Simulation summary

Q: What does B2GP-PLYP-D3(BJ)//ωB97X-D3(BJ) give for O⁺ fragment ion production via e⁻ + FeO(OH) → Fe(OH) + O⁺ + 2e⁻ in the gas phase (remark: not checked against measurements; a ground state's spin is unsure)?
A: The E_th (thermochemical, 0 K) is 18.10 eV.

Task: estimate the r²SCAN ΔSCF on r²SCAN+rVV10 geometries result for a C atom (bonded to 3 H and Al; 0.2 Å below the adsorbate-free surface's top heavy atom) of intact adsorbed AlMe2(OiPr) on amorphous HfO2 with a surface OH density of 6.7 nm⁻² (surface concentration Γ = 0.84 nm⁻²) (remark: its lab check passed, but had no case like this; one small patch, and a learned potential made the glass).
Answer: C 1s binding energy (referenced to the vacuum level of the adsorbate-free surface, calibrated to one measured line) 287.76 eV

Q: What does DFT-r2SCAN give for an O atom (bonded to 1 In and 2 Ga; 3.35 Å from the defect) at an O vacancy (charge +2; the missing O was bonded to 1 In and 3 Zn; nearest metals Zn at 1.9 Å, Zn at 2.1 Å, In at 2.6 Å, Zn at 2.9 Å and Ga at 3.3 Å) in amorphous InGaZnO4 (cooled at 270 K/ps) (remark: such values missed their lab check; a learned potential made the glass; includes a lasting rearrangement of the glass)?
A: The ¹⁷O QCC (C_Q) is 4.88 MHz and the η_Q is 0.77.

Q: What does HSE06 (relaxed in HSE06) give for O-site N in amorphous In-Zn mixed oxide ([In]:[Zn] = 5:1) (on a threefold O site with In neighbors at 2.06, 2.13 and 2.24 Å in the pristine host, Fermi energy at the conduction band edge, with respect to ½N2 and ½O2) (remark: a learned potential made the glass; not checked against measurements, and a related check on crystals missed; one site in one model)?
A: The defect formation energy, q = 0 is 4.40 eV and the defect formation energy, q = -1 is 4.50 eV.

Q: What does PBE0-D3(BJ)//ωB97X-D3(BJ) give for gaseous IrH (name: iridium monohydride) (remark: not checked against measurements; includes a large, rough spin-orbit shift)?
A: The EA_v is 1.18 eV, the adiabatic electron affinity is 1.19 eV and the vertical detachment energy of the anion is 1.18 eV.

Q: What does rev-vdW-DF2 give for a bilayer of WSSe (S-W-Se from the bottom) on MoSSe (Se-Mo-S from the bottom) in AbA BaB stacking (site letters run upward, cations lowercase and anions uppercase, layers constrained to equal in-plane lattice constants) (remark: not checked against measurements)?
A: The VBM relative to the vacuum level above is -4.825 eV and the energy of the conduction band bottom with the top-side vacuum level set to zero is -3.844 eV.

Task: estimate the optB88-vdW//r²SCAN+rVV10 result for the reaction O-[C4H12NSi]* + MoOF4 → O-MoOF3* + [C4H12NSi]F at a full inhibitor layer of bis(dimethylamino)dimethylsilane (bound by SiMe2(NMe2)2 + H* → SiC4H12N* + C2H7N; 1.8 per nm²), less one molecule per cell, on OH-terminated amorphous Al2O3 (7.2 OH nm⁻²) (lateral cell area: 1.11 nm²) (remark: not checked against measurements; one patch of a glass that a learned potential made; other bonds change too; the slab has a lower form).
Answer: net reaction energy with reactants and products at infinite separation -0.26 eV

Task: estimate the RPBE//rev-vdW-DF2 result for the reaction C2H6* → 2 CH3* on Si-terminated IrSi(011) (axes b < a < c) (remark: the reactant is unbound in this method, so this means little).
Answer: E_a from the adsorbed reactant 2.11 eV

Q: What does r²SCAN-D4//PBE0-D3(BJ) give for the gas-phase reaction [Sb(OMe)3]2 → 2 Sb(OMe)3 (remark: not checked against measurements)?
A: The 298 K dissociation enthalpy is 60.2 kJ/mol.

Task: estimate the PBEsol ΔSCF on r²SCAN+rVV10 geometries result for a surface Si atom (bonded to 3 Si, and to C of the adsorbate; 0.3 Å below the adsorbate-free surface's top heavy atom) beside reacted Si(OEt)4 (split into C6H15O3Si (on Si) and C2H5O (on Si)) on p(2×2) asymmetric-dimer reconstruction of clean Si(100) (surface concentration Γ = 0.85 nm⁻²) (remark: its lab check passed, but had no case like this; other products may be lower).
Answer: Si 2p3/2 binding energy (referenced to the vacuum level of the adsorbate-free surface, calibrated to one measured line) 104.69 eV and Si 2p3/2 chemical shift referenced to the substrate's own Si 2p3/2 line 0.35 eV

Q: What does ωB97M-V//ωB97X-D3(BJ) give for the gas-phase dissociation SnH2(OMe)2⁻ → SnH2(OMe) + OCH3⁻ (remark: not checked against measurements)?
A: The dissociation energy (T = 0 K) is 2.22 eV.

Q: What does ωB97M-V/SMD//B3LYP-D4 with no outer waters give for the Cu(OH)4²⁻ ion in water solution (square planar, doublet)?
A: The ε_HOMO is -8.172 eV, the E(LUMO) (may correspond to a diffuse state) is 0.916 eV, the continuum solvation energy is -952.6 kJ/mol and the electric dipole moment with respect to the center of mass is 0.04 D.

Q: What does ωB97M-V//ωB97X-D3(BJ) give for the gas-phase dissociation InEt⁺ → In⁺ + C2H5 (remark: not checked against measurements)?
A: The dissociation energy (T = 0 K) is 0.74 eV.

Task: estimate the r²SCAN with HSE06 band edges result for interstitial B in ScAl7N8 in Cm (an ordered alloy) (remark: a lower state may be missing; an unsure finite-size correction).
Answer: E_ZPL (electron capture, initial charge +3) 2.90 eV, Franck-Condon shift d_FC for capture of an electron by a center of charge +3 0.85 eV, avg. phonon energy (e⁻ capture at q = +3) 72 meV, lower limit of the Huang-Rhys parameter for electron capture at q = +3 11.7, classical electron capture barrier for charge state +3 1.25 eV and emission bandwidth at room temperature for electron capture by a center of charge +3 0.62 eV

Q: What does B2GP-PLYP-D3(BJ)//ωB97X-D3(BJ) give for the gas-phase dissociative ionization e⁻ + SbEtCl2 → SbCl2 + C2H5⁺ + 2 e⁻ (remark: not checked against measurements)?
A: The E_th (thermochemical, 0 K) is 10.46 eV.

Q: What does r²SCAN on r²SCAN+rVV10 geometries give for a C atom (bonded to 3 H and C; one of 3 alike) of intact adsorbed (2,4-dimethylpentadienyl)(ethylcyclopentadienyl)ruthenium on dehydrated amorphous SiO2 surface exposing strained silicon atoms and bearing 1.4 free OH groups per square nanometer (surface concentration Γ = 0.69 nm⁻²) (remark: one small patch, and a learned potential made the glass; the surface is metastable, as it has a lower form)?
A: The ground-state q_Bader(C) is 0.03 e, the Bader charge of C with the core hole (hole charge included) is -1.11 e, the adsorbate Bader electron gain in the core-hole state (overstates charge transfer) is 0.07 and the initial-state C 1s CLS range over like atoms (max − min) is 0.27 eV.

Q: What does LC-ωPBE-D3(BJ)/SMD//B3LYP-D4 give for the wet-etch step in which aqueous HF2⁻ breaks the Si-O bond of the SiO2 cluster model Si(OSiH3)2(OH)-OSiH3 (explicit solvation by 3 further H2O, 1 mol dm⁻³ etchant, by an associative mechanism) (remark: this method missed its lab check)?
A: The G(reactant complex) − G(separated reactants) at 25 °C is 24.7 kJ/mol, the free energy of activation from the separated reactants to the first transition state at 25 °C (Si–F bond formation with 2 hydrogen transfers) is 55.1 kJ/mol, the ΔG for forming the first intermediate, an adduct, from the separate reactants at 25 °C is 40.3 kJ/mol, the relative Gibbs energy of TS2 (hydrogen transfer, 25 °C, separated reactants as zero) is 48.5 kJ/mol, the free energy of intermediate 2 (an adduct) with respect to the isolated reactants at 25 °C is 44.1 kJ/mol and the free energy of the third transition state (Si-O bond breaking) with respect to the isolated reactants at 25 °C is 52.7 kJ/mol.

Q: What does harmonic transition-state theory on optB88-vdW//rev-vdW-DF2 give for the reaction W(C2H4)* → W* + C2H4* on W(110) (remark: the same calculation in rev-vdW-DF2 missed its lab check on barriers)?
A: The log10 of the forward rate coefficient in s⁻¹ at 200 °C is 9.3, the log10 of the forward rate coefficient in s⁻¹ at 300 °C is 10.0, the log10 of the forward rate coefficient in s⁻¹ at 400 °C is 10.5 and the base-10 logarithm of the per-site reverse rate constant in s⁻¹ at 300 °C and unit coverages is 8.6.

Q: What does r²SCAN ΔSCF on HSE06 geometries give for an O atom (bonded to 4 Hf at 2.07 to 2.79 Å; 1.9 Å from the defect's centre; 2.2 Å into the monoclinic HfO2 from the interface) at an O vacancy (charge +2; 1.5 Å into the monoclinic HfO2 from the interface) in a stack of m-HfO2(001) on a-SiO2 (remark: atoms' shifts narrowly missed their lab check; one small model of the interface)?
A: The O 1s core-level shift (CLS) referenced to the same atom in the defect-free cell is 0.99 eV.

Task: estimate the r²SCAN + Landauer transport result for the Σ51 (117)[1-10] symmetric tilt grain boundary in fluorite CoSi2 (remark: this method missed its lab check on pure metals' clean boundaries; may depend on the cell's size).
Answer: specific resistance 1.96 fΩ m², ⟨R⟩, average electron reflection probability 60.9 % and specific Landauer conductance (per unit area) 0.3112 ×10¹⁵ S/m²

Q: What does r²SCAN+rVV10 give for an isolated slab of 6 cation layers cut parallel to the (001) plane of β-Ga2O3 (space group C2/m) (indexed with a = 12.2 Å, b = 3.0 Å, c = 5.8 Å, no adsorbates) (remark: not checked against measurements)?
A: The surface energy σ (mean of both faces) is 1.87 J m⁻², the energy relative to the bulk β (C2/m) phase is 362.3 meV per cation and the absolute electrostatic potential energy difference between the vacuum regions on either side of the slab is 0.00 eV.

Q: What does DFT-r2SCAN give for polar orthorhombic ZrO2 (space group 29) with cation-site Ca at 3.12% and compensating O vacancies on 1.56% of the O sublattice ((111) film with ε_xx = ε_yy = +2% in the film plane, one Zr31CaO63 SQS supercell, homogeneous reversal, former spacer layers carrying the polarization afterwards and former polar layers acting as spacers) (remark: not checked against measurements)?
A: The polarization reversal barrier is 26.0 meV per formula unit, the reaction energy of polarization switching, E_final − E_initial, without dopant rearrangement is 10.9 meV per formula unit and the half the switched polarization along c is 41.7 μC cm⁻².

Q: What does B3LYP-D4/C-PCM give for the SiCN cluster model Si(CH3)(OH)2-NHSiH3 in the intermediate state of its Si–N bond-breaking reaction with H3PO4 in water (3 further explicit waters, etchant at 1 mol/L, associative path; at this point: adduct)?
A: The r(Si–N_leaving) is 2.098 Å.

Task: estimate the ωB97M-V/C-PCM//B3LYP-D4 with no outer waters result for the anation of [Ga(H2O)6]³⁺ by H2PO2⁻ in aqueous medium to yield [Ga(H2PO2)(H2O)5]²⁺ and H2O (ligand, in any protonation state: hypophosphite) (remark: the same calculation in ωB97M-V/SMD missed its lab check).
Answer: log K for binding at 25 °C 20.8